oxidative addition Pt(PF₃)₃(g) + HI(g) → PtHI(PF₃)₃(g) by ωB97X-D3(BJ) (remark: the path may end in a higher isomer of the product) → reaction entropy at 298 K and 1 bar -164.4 J/(mol K), zero-point contribution to the reaction enthalpy 11.5 kJ/mol
protonolysis reaction SiH₂I₂(g) + CH₃SH(g) → SiHI₂SCH₃(g) + H₂(g) by ωB97X-D3(BJ) → reaction entropy at 298 K and 1 bar -46.2 J/(mol K), zero-point contribution to the reaction enthalpy -11.8 kJ/mol
metathesis reaction RhF₆ + BCl₃ → RhClF₅ + BCl₂F in the gas phase by ωB97X-D3(BJ) → reaction entropy at 298 K and 1 bar 37.3 J/(mol K), zero-point contribution to the reaction enthalpy -1.9 kJ/mol
the gas-phase reaction MoO2(acac)2 + SiH3NHSiH3 → MoO2(N(SiH3)2)(acac) + Hacac, second reactant: a molecular model of an imide bridge; surface modeled: silicon nitride; Hacac: acetylacetone (enol), acac: acetylacetonate by ωB97X-D3(BJ) → reaction entropy at 298 K and 1 bar 11.9 J/(mol K), zero-point contribution to the reaction enthalpy 3.2 kJ/mol